Compound & System & Method & Remark & Result \\
\hline
gaseous AsCl2(SH) & name: dichloro(sulfanyl)arsine & r2SCAN-D4//ωB97X-D3(BJ) & not checked against measurements & vertical ionization energy 9.75 eV; adiabatic ionization energy 9.51 eV; adiabatic electron affinity 1.94 eV; anion vertical detachment energy 3.25 eV \\
gaseous BH(OEt) & name: ethoxohydridoboron & CCSD(T)//ωB97X-D3(BJ) & not checked against measurements & vertical ionization energy 7.75 eV; adiabatic ionization energy 6.15 eV; adiabatic electron affinity 0.15 eV; anion vertical detachment energy 0.42 eV \\
gaseous SeO3 & name: selenium trioxide & B2GP-PLYP-D3(BJ)//ωB97X-D3(BJ) & - & vertical ionization energy 13.14 eV; adiabatic electron affinity 3.21 eV \\
gaseous MoCl3(OiPr) & name: trichloro(isopropoxo)molybdenum & ωB97M-V//ωB97X-D3(BJ) & not checked against measurements & vertical ionization energy 8.39 eV; adiabatic ionization energy 7.98 eV; vertical electron affinity 1.46 eV; adiabatic electron affinity 2.46 eV; anion vertical detachment energy 3.33 eV \\
gaseous GeMe3(dmae) & name: (2-dimethylaminoethoxy)trimethylgermane & ωB97M-V//ωB97X-D3(BJ) & not checked against measurements & vertical ionization energy 8.32 eV; adiabatic ionization energy 7.21 eV \\
gaseous Mn(EtCp) & name: (ethylcyclopentadienyl)manganese & PBE0-D3(BJ)//ωB97X-D3(BJ) & - & vertical ionization energy 6.77 eV; adiabatic ionization energy 6.53 eV \\
gaseous SiMe3(vinyl) & name: vinyltrimethylsilane & r2SCAN-D4//ωB97X-D3(BJ) & not checked against measurements & vertical ionization energy 9.26 eV; adiabatic ionization energy 8.77 eV \\
gaseous SnMe(OH)2 & name: dihydroxo(methyl)tin & r2SCAN-D4//ωB97X-D3(BJ) & not checked against measurements & vertical ionization energy 8.11 eV; adiabatic ionization energy 7.30 eV; vertical electron affinity 1.50 eV; adiabatic electron affinity 2.16 eV; anion vertical detachment energy 2.56 eV \\
gaseous Sb(SH)2 & name: bis(sulfanyl)antimony & CCSD(T)//ωB97X-D3(BJ) & not checked against measurements & vertical ionization energy 7.37 eV; adiabatic ionization energy 7.29 eV; vertical electron affinity 1.25 eV; adiabatic electron affinity 1.87 eV; anion vertical detachment energy 2.01 eV \\
gaseous RhCp(CO)(py) & name: carbonyl(cyclopentadienyl)(pyridine)rhodium & B2GP-PLYP-D3(BJ)//ωB97X-D3(BJ) & not checked against measurements & vertical ionization energy 6.29 eV; adiabatic ionization energy 6.11 eV; vertical electron affinity -0.02 eV; adiabatic electron affinity 0.33 eV; anion vertical detachment energy 0.39 eV \\
gaseous PbO2 & name: lead dioxide & B2GP-PLYP-D3(BJ)//ωB97X-D3(BJ) & not checked against measurements & vertical ionization energy 11.06 eV; adiabatic ionization energy (the cation is rearranged) 7.55 eV; vertical electron affinity 1.08 eV; adiabatic electron affinity 2.17 eV; anion vertical detachment energy 3.19 eV \\
gaseous Ti(OEt)4 & name: tetraethoxotitanium & PBE0-D3(BJ)//ωB97X-D3(BJ) & not checked against measurements & vertical ionization energy 8.97 eV; adiabatic ionization energy 8.40 eV; adiabatic electron affinity 0.36 eV; anion vertical detachment energy 1.17 eV \\
gaseous CHClBr2 & name: dibromochloromethane & ωB97M-V//ωB97X-D3(BJ) & - & vertical ionization energy 10.54 eV \\
gaseous CH4 & name: methane & CCSD(T)//ωB97X-D3(BJ) & - & vertical ionization energy 14.37 eV; adiabatic ionization energy 12.56 eV \\
gaseous Bi(SiH3)3 & name: tris(silyl)bismuth & r2SCAN-D4//ωB97X-D3(BJ) & not checked against measurements & vertical ionization energy 8.65 eV; adiabatic ionization energy 7.79 eV; adiabatic electron affinity 0.58 eV; anion vertical detachment energy 1.53 eV \\
gaseous BHCl2 & name: dichloroborane & ωB97M-V//ωB97X-D3(BJ) & - & vertical ionization energy 11.88 eV; adiabatic ionization energy 11.31 eV \\